DFT results

compound & space group & case & functional & surface formation energy [J/m2] \\
\hline
TaMo₂ & Fmmm & (100) slab, 7.9 Å thin film & PET-OMat-S (machine-learned potential) & 3.19 \\
ThRhGa & P6̄2m & (101̄0) slab, 6.1 Å thin film & PET-OMat-S (machine-learned potential) & 1.27 \\